Calculated properties

Formula, Case, Functional, Remark, Result
amorphous HfO2 with 6.7 OH/nm², "reaction O-[C3H9Si]* + InCp → O-In* + [C3H9Si]C5H5 (InCp = (cyclopentadienyl)indium) at a full inhibitor layer of (dimethylamino)trimethylsilane (bound by SiMe3(NMe2) + H* → SiC3H9* + C2H7N; 2.5 per nm²), 1.19 nm² supercell, gas pressure 10 Pa", transition-state theory on rev-vdW-DF2//r²SCAN+rVV10, "not checked against measurements; a higher saddle may lie on the way; from a constrained structure, not a true saddle; one patch of a glass that a learned potential made; with estimated vibrations", "log10(net TOF / s⁻¹) at 150 °C, without competing reactions -26.2; log10(net TOF / s⁻¹) at 250 °C, without competing reactions -21.1; log10(net TOF / s⁻¹) at 350 °C, without competing reactions -17.6"
methylated a-SiO2 (SiOCH model) with 2.8 Si-CH3 and 1.4 OH per nm², "reaction O-H* + SiH(NMe2)3 → O-SiH(NMe2)2* + HNMe2 (SiH(NMe2)3 = tris(dimethylamino)silane) at a full inhibitor layer of (dimethylamino)trimethylsilane (bound by SiMe3(NMe2) + H* → SiC3H9* + C2H7N; 0.7 per nm²), 1.45 nm² supercell, gas pressure 10 Pa", transition-state theory on HSE06-D3(BJ)//r²SCAN+rVV10, not checked against measurements; one patch of a glass that a learned potential made; the slab may have a lower form; with estimated vibrations, "log10(net TOF / s⁻¹) at 150 °C, without competing reactions -20.6; log10(net TOF / s⁻¹) at 250 °C, without competing reactions -17.3; log10(net TOF / s⁻¹) at 350 °C, without competing reactions -15.0"
(110)-oriented W with a (2×1) superstructure of O in threefold hollows (one O per two surface W atoms), "reaction HfCl4 → HfCl3* + Cl* at a full inhibitor layer of aniline (bound by aniline → C6H6N* + ½ H2; 3.5 per nm²), 1.70 nm² supercell, gas pressure 10 Pa", transition-state theory on optB88-vdW//r²SCAN+rVV10, "not checked against measurements; the product can fall back, so it assumes a further step that takes 1 s; the top may be a constrained point on the way into the layer; with estimated vibrations", "log10(net TOF / s⁻¹) at 150 °C, without competing reactions -22.4; log10(net TOF / s⁻¹) at 250 °C, without competing reactions -20.7; log10(net TOF / s⁻¹) at 350 °C, without competing reactions -19.5"
bare TiN(100), "reaction GaMe3 → GaMe2* + Me* (GaMe3 = trimethylgallium) at a full inhibitor layer of aniline (bound by aniline → C6H6N* + ½ H2; 4.5 per nm²), less one molecule per cell,, 1.78 nm² cell, gas at 10 Pa", transition-state theory on optB88-vdW//r²SCAN+rVV10, "not checked against measurements; from a constrained structure, not a true saddle; the product can fall back, so it assumes a further step that takes 1 s; with estimated vibrations", "log10(net TOF / s⁻¹) at 150 °C, without competing reactions -10.8; log10(net TOF / s⁻¹) at 250 °C, without competing reactions -11.6; log10(net TOF / s⁻¹) at 350 °C, without competing reactions -12.2"
clean (111) facet of Cu, "reaction Mo(PhEt)2 → MoC8H10* + C8H10* (Mo(PhEt)2 = bis(ethylbenzene)molybdenum), 1.48 nm² supercell, gas pressure 10 Pa", transition-state theory on rev-vdW-DF2//r²SCAN+rVV10, "this method missed its lab check on sticking probabilities; a by-product's leaving isn't counted; a structure isn't fully relaxed; crowded by its periodic images; the adsorbed molecule is an ion; the path was followed in a higher electronic state; the product can fall back, so it assumes a further step that takes 1 s; the saddle may be that of another motion; with estimated vibrations", "log10(net TOF / s⁻¹) at 150 °C, without competing reactions -5.2; log10(net TOF / s⁻¹) at 250 °C, without competing reactions -3.3; log10(net TOF / s⁻¹) at 350 °C, without competing reactions -4.1; log10(net TOF / s⁻¹) at 450 °C, without competing reactions -5.2"